Relaxed structures from a DFT study of randomly placed La vacancies in LaSi2 (I41/amd); 6.2 per 100 lattice sites, or 19% of the La sites

They can include metastable forms, forms that only their symmetry keeps from distorting, and reference structures, such as a clean host or a free molecule. Many lattices were held, and may come from another functional. Learned potentials proposed many of the starting structures, and made any amorphous part.

A periodic cell (52 La and 128 Si atoms), relaxed in PBEsol with the lattice free:
180
Lattice="10.665 -6.3943 6.7792 -8.5388 0.0012 13.5701 -6.4013 -14.9293 -6.7847" pbc="T T T"
Si -6.414 -14.898 -5.655
La -4.279 -14.918 -3.412
La -4.261 -10.67 -3.42
Si -2.162 -12.803 -2.258
Si -2.133 -8.541 -2.284
Si -2.201 -17.046 -2.204
Si -6.442 -12.882 -2.241
Si -4.298 -8.542 -1.159
Si -4.347 -17.057 -1.119
Si -0.023 -17.052 -1.143
Si -4.328 -12.814 -1.146
Si -0.026 -12.793 -1.134
Si -0.018 -8.527 -1.134
La 2.106 -19.195 0.021
La -10.661 -14.928 0.019
La -2.16 -14.915 0.013
La -6.418 -10.681 0.019
La -2.143 -10.66 -0.013
La 2.124 -10.66 0.037
La -2.132 -6.408 -0.019
La 2.1 -14.924 0.05
Si -0.025 -4.269 1.133
Si -4.278 -16.958 1.183
Si -0.029 -17.042 1.183
Si 4.243 -17.04 1.163
Si -8.475 -12.909 1.204
Si -4.346 -12.902 1.171
Si 0.06 -12.779 1.182
Si 4.153 -12.806 1.187
Si -4.342 -8.581 1.17
Si 0.082 -8.554 1.184
Si 4.359 -19.17 2.221
Si -5.061 -14.953 2.204
Si -7.641 -14.919 2.208
Si 4.36 -14.926 2.23
Si -8.721 -10.753 2.189
Si -4.323 -10.741 2.213
Si 4.26 -10.697 2.243
Si -4.299 -6.412 2.224
Si -0.102 -2.105 2.204
Si -0.025 -19.207 2.264
Si -0.049 -14.891 2.283
Si -0.009 -10.669 2.25
Si 0.004 -6.42 2.25
Si 4.236 -6.419 2.254
La 2.136 -21.316 3.374
La -2.155 -17.088 3.424
La 2.111 -17.066 3.424
La -10.678 -12.802 3.399
La -2.162 -12.8 3.393
La 6.411 -12.823 3.363
La -2.142 -8.509 3.376
La 6.391 -8.526 3.387
La -2.122 -4.237 3.374
La 2.118 -4.243 3.396
Si -4.319 -14.95 4.47
Si -8.472 -14.949 4.455
Si 4.184 -14.919 4.54
Si -8.516 -10.671 4.496
Si 0.008 -10.69 4.544
Si 4.246 -10.687 4.544
Si -4.305 -10.649 4.513
Si -4.254 -6.369 4.54
Si -4.207 -2.097 4.54
Si 0.001 -2.099 4.508
Si 0.015 -19.099 4.594
Si -0.031 -15.052 4.591
Si -12.821 -14.838 4.606
Si 4.254 -6.38 4.569
Si 0.007 -6.281 4.555
Si -2.128 -19.185 5.645
Si -10.645 -14.91 5.599
Si -6.4 -14.942 5.615
Si -2.176 -14.946 5.607
Si -10.634 -10.679 5.609
Si -6.417 -10.678 5.602
Si -2.148 -10.664 5.582
Si 2.128 -10.665 5.615
Si 6.393 -10.655 5.604
Si -6.387 -6.458 5.604
Si 2.121 -6.459 5.618
Si -2.108 -6.356 5.623
Si 6.418 -6.424 5.612
Si 2.138 -19.229 5.672
Si 2.079 -14.857 5.654
Si -2.059 -2.145 5.651
La -8.505 -8.523 6.749
La -4.289 -8.523 6.744
La 0.006 -8.516 6.744
La -8.524 -17.066 6.766
La -4.282 -17.076 6.781
La -8.502 -12.819 6.755
La -4.294 -12.797 6.754
La -0.002 -12.805 6.767
La 4.254 -12.82 6.78
La 4.251 -8.532 6.759
La -4.259 -4.231 6.796
La 4.246 -4.246 6.812
Si -2.106 -14.968 7.922
Si -10.682 -14.9 7.922
Si -6.384 -14.943 7.927
Si -10.651 -10.672 7.905
Si -6.389 -10.662 7.913
Si -2.143 -10.652 7.911
Si 2.132 -10.686 7.926
Si 6.427 -10.66 7.915
Si -6.396 -6.354 7.921
Si 6.41 -6.403 7.919
Si 2.097 -6.262 7.925
Si -2.114 -6.247 7.938
Si -2.118 -19.215 7.953
Si 2.191 -15.027 7.954
Si -6.499 -2.121 7.962
Si -2.126 -1.979 7.966
Si -6.403 -17.083 9.045
Si -2.084 -17.083 9.036
Si -10.659 -17.04 9.036
Si 2.158 -12.875 9.004
Si -10.743 -12.776 8.991
Si -6.403 -12.799 9.047
Si -2.151 -12.81 9.005
Si -10.751 -8.553 8.963
Si -6.402 -8.512 9.016
Si -2.141 -8.458 8.961
Si 2.13 -8.467 8.985
Si 6.471 -8.523 8.996
Si -6.395 -4.234 9.044
Si -1.791 -4.095 8.973
Si 1.831 -4.135 8.999
La -0.006 -10.64 10.149
La -4.262 -19.205 10.204
La -8.537 -14.923 10.189
La -4.251 -14.936 10.201
La -0.019 -14.939 10.16
La -8.519 -10.663 10.169
La -4.266 -10.658 10.173
La 4.268 -10.628 10.163
La -8.533 -6.398 10.179
La -4.255 -6.399 10.168
La -0.004 -6.398 10.163
La 4.26 -6.396 10.172
La -4.264 -2.155 10.195
Si -2.105 -17.074 11.338
Si -2.122 -12.858 11.323
Si 2.143 -12.785 11.312
Si -6.396 -8.531 11.339
Si -2.137 -8.54 11.293
Si 2.141 -8.525 11.318
Si -2.125 -4.258 11.281
Si 2.137 -4.273 11.305
Si -6.359 -17.059 11.376
Si -6.379 -12.796 11.374
Si -6.444 -4.232 11.355
Si -4.202 -17.081 12.441
Si 0.006 -12.809 12.391
Si -4.253 -8.523 12.44
Si -0.016 -8.518 12.429
Si 4.306 -8.516 12.425
Si -4.278 -4.282 12.408
Si 0.001 -4.17 12.394
Si -8.581 -4.092 12.401
Si -4.222 -12.824 12.452
La -2.133 -10.652 13.574
La 2.139 -10.64 13.576
La -6.41 -6.405 13.594
La -2.132 -6.397 13.572
La 2.128 -6.405 13.588
La -6.394 -2.136 13.581
Si -0.023 -12.802 14.702
Si -4.261 -4.276 14.739
Si 0.001 -4.302 14.714
Si -4.369 -8.56 14.76
Si 0.082 -8.533 14.752
Si 0.029 -10.67 15.815
Si 0.021 -6.414 15.852
Si 4.297 -6.417 15.856
La -2.136 -4.242 16.972
Si -0.008 -10.526 18.119
Si 0.03 -6.568 18.157
Si 2.125 -6.555 19.184

A periodic cell (52 La and 128 Si atoms), relaxed in PBEsol with the lattice free:
180
Lattice="4.2573 4.2394 -13.6083 -2.1158 -14.842 -6.802 -14.9007 2.1325 -6.8004" pbc="T T T"
Si -12.683 -8.515 -26.047
Si -12.736 -6.37 -24.98
La -6.369 -8.49 -23.808
La -10.626 -4.232 -23.816
Si -8.519 -6.395 -22.668
Si -12.751 -6.322 -22.667
Si -10.63 -6.456 -21.579
Si -10.671 -2.124 -21.572
Si -10.704 2.137 -21.6
Si -6.396 -6.343 -21.544
La -12.767 -8.467 -20.448
La -8.496 -8.505 -20.434
La -4.256 -8.507 -20.401
La 0.002 -8.494 -20.417
La -12.755 -4.213 -20.417
La -8.494 -4.23 -20.425
La -4.245 -4.23 -20.394
Si -10.58 -10.802 -19.265
Si -14.88 -10.624 -19.295
Si -10.627 -6.331 -19.259
Si -6.408 -2.051 -19.276
Si -10.606 -2.037 -19.264
Si -10.647 2.085 -19.3
Si -6.284 2.125 -19.263
Si -6.325 -10.779 -19.194
Si -2.215 -10.661 -19.234
Si -6.376 -6.39 -19.214
Si -2.126 -6.346 -19.227
Si -1.997 -2.099 -19.218
Si -6.36 -8.579 -18.181
Si -10.636 -8.545 -18.229
Si -2.157 -8.506 -18.178
Si -10.622 -4.166 -18.154
Si -6.395 -4.196 -18.166
Si -10.669 4.2 -18.18
Si -2.113 -4.203 -18.094
Si -10.674 0.025 -18.125
Si -2.14 -0.001 -18.093
Si -6.467 0.06 -18.122
Si -6.365 4.203 -18.112
La -12.755 -10.59 -17.016
La 0.008 -10.595 -17.03
La -8.519 -10.519 -16.99
La -12.754 -6.336 -17.015
La -8.522 -6.319 -16.996
La -4.261 -6.323 -16.995
La 0.006 -6.321 -17.002
La -12.753 -2.094 -17.009
La -8.491 -2.075 -17.006
La -4.29 -2.076 -17.013
La -8.557 2.114 -17.05
Si -14.881 -8.469 -15.873
Si -10.624 -8.433 -15.893
Si -6.37 -8.439 -15.867
Si -2.131 -8.443 -15.865
Si -10.591 4.253 -15.856
Si -6.349 -4.165 -15.823
Si -10.609 -4.094 -15.826
Si 2.106 -3.861 -15.791
Si -2.021 -3.772 -15.791
Si -2.079 -0.275 -15.785
Si 2.06 -0.344 -15.782
Si -10.572 -0.093 -15.817
Si -6.238 0.404 -15.817
Si -6.341 3.786 -15.806
Si -2.214 4.11 -15.849
Si -4.255 -8.558 -14.781
Si -12.752 -8.478 -14.762
Si 0.012 -8.481 -14.777
Si -4.149 -4.198 -14.771
Si -12.732 -0.014 -14.767
Si -8.375 0.051 -14.784
Si -0.041 4.239 -14.759
Si -8.429 4.331 -14.795
Si -8.496 -8.457 -14.737
Si -12.735 -4.18 -14.735
Si -8.491 -4.157 -14.695
Si 0.035 -4.18 -14.748
Si -0.018 -0.085 -14.698
Si -4.186 0.043 -14.734
Si -4.327 4.179 -14.715
La -6.388 -10.597 -13.65
La -14.885 -10.61 -13.599
La -10.624 -10.597 -13.634
La -2.128 -10.6 -13.649
La -14.889 -6.356 -13.577
La -10.642 -6.347 -13.61
La -6.383 -6.315 -13.6
La -2.117 -6.317 -13.616
La -6.32 -2.043 -13.592
La -10.622 2.118 -13.622
La -2.156 2.122 -13.566
La 2.083 2.089 -13.628
Si -8.511 -12.741 -12.462
Si -4.26 -12.731 -12.539
Si -4.254 -8.421 -12.464
Si 0.009 -8.437 -12.455
Si 0.026 -4.136 -12.453
Si -12.743 -0.048 -12.458
Si -8.617 0.004 -12.482
Si -12.861 -12.775 -12.424
Si -12.747 -8.465 -12.432
Si -8.507 -8.379 -12.41
Si -12.594 -4.201 -12.427
Si -4.246 -4.105 -12.444
Si -8.925 -4.046 -12.396
Si -4.046 0.015 -12.429
Si -0.308 -0.047 -12.406
Si -7.725 1.921 -11.477
Si -4.978 1.935 -11.472
Si -12.771 -10.625 -11.374
Si -8.504 -10.575 -11.381
Si -4.256 -10.594 -11.396
Si 0.002 -10.606 -11.398
Si -4.243 -6.271 -11.354
Si 0.02 -6.278 -11.378
Si -8.534 -6.187 -11.369
Si -0.005 2.046 -11.366
Si -12.727 2.08 -11.366
Si -12.715 -6.318 -11.332
Si -12.58 -2.131 -11.333
Si -0.089 -2.087 -11.317
Si -8.326 -2.047 -11.311
Si -3.939 -2.035 -11.345
La -6.379 -12.733 -10.224
La -2.122 -12.734 -10.233
La -10.632 -8.457 -10.186
La -6.37 -8.47 -10.199
La -2.124 -8.465 -10.214
La -2.106 -4.262 -10.189
La -14.868 -4.218 -10.214
La -6.375 -4.219 -10.194
La -10.633 -0.017 -10.184
La 2.112 -0.042 -10.237
Si -8.449 2.083 -9.179
Si -4.344 2.061 -9.17
Si -8.523 -10.602 -9.051
Si -4.256 -10.6 -9.068
Si -8.577 -6.307 -9.051
Si -4.29 -2.111 -9.067
Si -0.071 2.101 -9.067
Si -4.266 -6.357 -9.023
Si 0.045 -6.368 -9.048
Si -12.796 -6.165 -9.021
Si -12.798 -2.223 -9.036
Si -8.563 -2.174 -9.02
Si -0.014 -2.14 -9.022
Si -12.753 2.121 -9.034
Si -2.226 2.117 -8.067
Si -2.112 -10.61 -7.965
Si -10.699 -6.144 -7.977
Si -10.7 -2.314 -7.96
Si -6.41 -2.011 -7.973
Si -2.163 -2.022 -7.993
Si -6.378 2.015 -7.986
Si -10.575 2.109 -7.955
Si 2.119 2.095 -8.026
Si -6.39 -10.61 -7.946
Si -2.096 -6.358 -7.932
Si -6.43 -6.341 -7.937
La -4.249 -8.482 -6.775
La 0.011 -4.253 -6.766
La -8.497 -4.237 -6.763
La -4.252 -4.242 -6.777
La -12.758 -0.012 -6.789
La -8.516 -0.005 -6.808
La -4.273 -0.012 -6.823
La -0.01 -0.002 -6.825
Si -2.143 -2.167 -5.671
Si -2.129 -10.598 -5.636
Si -2.206 -6.362 -5.611
Si -6.47 -2.163 -5.646
Si -6.428 -0.053 -4.552
Si -2.143 -0.022 -4.581
Si -2.138 -8.477 -4.492
Si -2.144 -4.256 -4.483
La -4.271 -2.155 -3.388
La 0.005 -2.121 -3.42
Si -2.159 -0.036 -2.255
Si -0.015 -0.024 -1.157

A periodic cell (52 La and 128 Si atoms), relaxed in PBEsol with the lattice free:
180
Lattice="4.2615 -4.2755 13.5793 2.1323 14.9643 6.7891 -14.9151 -2.1393 6.7892" pbc="T T T"
Si -0.029 0.05 1.134
Si -0.072 2.168 2.243
La -6.384 0.009 3.402
La -2.117 0.009 3.398
Si -4.226 2.133 4.54
Si -0.001 2.137 4.546
Si 0.017 6.333 4.541
Si -6.388 2.131 5.63
Si -2.095 2.168 5.642
Si -2.099 6.398 5.614
La -12.804 0.009 6.805
La -4.272 -0.001 6.795
La -4.27 4.285 6.789
La 0.011 8.556 6.754
Si -6.424 -2.14 7.946
Si -2.1 -2.13 7.926
Si -6.438 2.117 7.941
Si -2.116 2.123 7.944
Si 2.097 6.317 7.919
Si -6.404 6.386 7.921
Si -2.106 6.36 7.931
Si -2.126 10.691 7.937
Si 2.135 10.671 7.938
Si -10.666 -2.128 7.962
Si 2.118 -2.143 7.969
Si 2.297 2.11 8
Si -10.646 2.162 7.973
Si -10.582 0.014 9.028
Si -6.462 -0.007 9.025
Si -2.06 -0.006 9.022
Si 2.031 0 9.029
Si -2.043 4.247 9.03
Si 2.049 4.219 9.017
Si -10.682 4.324 9.033
Si -2.127 8.52 9
Si 2.119 8.482 9.024
Si -6.378 8.554 9.029
Si -2.122 12.855 9.005
Si 2.138 12.852 9.029
Si -6.391 4.243 9.061
La -12.809 -2.125 10.214
La -8.534 -2.133 10.181
La -4.259 -2.141 10.185
La -0.014 -2.137 10.172
La -12.803 2.136 10.208
La -8.523 2.119 10.196
La -4.258 2.135 10.197
La 0.005 2.128 10.169
La -8.52 6.405 10.182
La -4.269 6.407 10.192
La -0.01 6.399 10.175
La -4.258 10.69 10.18
La 0.01 10.688 10.18
Si 2.152 -0.085 11.339
Si -6.358 0.007 11.346
Si -2.096 0.092 11.341
Si 2.174 4.272 11.328
Si -10.682 8.545 11.312
Si -2.125 8.535 11.332
Si 2.151 8.637 11.35
Si -2.098 12.821 11.336
Si 2.125 12.823 11.337
Si -10.737 -0.004 11.356
Si -2.143 4.182 11.35
Si -10.682 4.277 11.354
Si -6.384 4.369 11.385
Si -6.414 8.47 11.353
Si -6.4 12.918 11.381
Si -8.537 -0.01 12.433
Si -4.208 0.026 12.437
Si 0.041 -0.021 12.416
Si 0.009 4.23 12.422
Si -8.526 4.3 12.43
Si -4.261 4.258 12.446
Si -12.799 4.368 12.403
Si -12.774 8.544 12.415
Si -8.558 8.525 12.416
Si -4.283 8.527 12.413
Si 0.025 8.572 12.417
Si -8.551 12.83 12.434
Si 0.028 12.825 12.42
Si -4.255 12.852 12.421
Si -12.861 0.022 12.496
La -10.645 -2.149 13.613
La -6.389 -2.141 13.585
La -2.138 -2.148 13.576
La -10.647 2.13 13.606
La -6.394 2.129 13.594
La 2.134 2.145 13.552
La -10.66 6.409 13.575
La -2.13 6.414 13.574
La 2.139 6.404 13.575
La -10.675 10.673 13.567
La -6.399 10.688 13.569
La -2.131 10.673 13.574
Si 0.044 -4.233 14.725
Si -0.005 0.023 14.726
Si 4.238 0.025 14.732
Si -0.151 4.245 14.731
Si -8.491 4.275 14.748
Si -4.153 4.272 14.745
Si 4.431 4.359 14.738
Si -8.524 8.533 14.732
Si -4.314 8.499 14.727
Si 0.038 8.55 14.731
Si -8.513 -4.301 14.766
Si -4.272 -4.261 14.753
Si -8.619 0.003 14.758
Si -4.249 0.076 14.75
Si 4.462 8.536 14.765
Si -8.532 -2.124 15.823
Si -4.249 -2.081 15.842
Si 0.122 -2.101 15.79
Si -8.53 2.121 15.849
Si -0.152 2.144 15.786
Si -4.022 2.2 15.807
Si 4.282 2.217 15.811
Si -8.452 6.412 15.828
Si -4.336 6.382 15.793
Si -0.014 6.381 15.789
Si 4.472 6.449 15.805
Si -8.544 10.684 15.815
Si -4.262 10.666 15.803
Si 0.096 10.702 15.777
Si 4.152 10.663 15.787
La 2.143 4.27 16.938
La 2.146 8.571 16.944
La -10.651 -4.284 17.003
La -6.378 -4.274 17.009
La -6.388 0.009 16.991
La -2.122 -0.018 16.979
La 2.143 -0.002 16.963
La -10.654 4.272 16.99
La -6.383 4.284 16.972
La -10.668 8.535 17
La -6.414 8.556 16.972
La -2.128 8.554 16.961
Si -8.556 -2.081 18.139
Si -4.271 2.138 18.114
Si 0.013 2.148 18.097
Si -8.544 6.309 18.145
Si -4.261 6.411 18.102
Si 0.014 6.394 18.107
Si 4.312 6.404 18.097
Si -8.588 10.684 18.147
Si -4.261 10.69 18.133
Si 0.029 10.692 18.105
Si 4.298 10.749 18.096
Si -4.274 -2.236 18.164
Si -8.53 2.231 18.161
Si -6.411 -2.152 19.233
Si -10.673 -2.068 19.213
Si -10.64 2.075 19.227
Si -6.415 2.187 19.246
Si -2.131 2.24 19.175
Si -2.13 6.319 19.158
Si -10.654 6.386 19.25
Si -6.405 6.386 19.229
Si 2.169 6.419 19.183
Si -10.718 10.702 19.24
Si -6.41 10.696 19.222
Si -2.117 10.67 19.212
Si 2.191 10.737 19.199
La -0.007 4.278 20.333
La 4.276 8.543 20.337
La -8.535 0.017 20.366
La -4.259 0.005 20.367
La -4.255 4.275 20.357
La -8.519 8.555 20.381
La -4.257 8.552 20.366
La -0.002 8.554 20.354
Si -6.608 6.352 21.541
Si -2.126 6.425 21.479
Si -6.595 2.184 21.559
Si -6.512 4.275 22.601
Si -6.401 8.479 22.596
Si -2.12 8.547 22.638
La -4.244 6.414 23.748
Si -6.42 8.515 24.915
Si -8.53 8.463 25.989
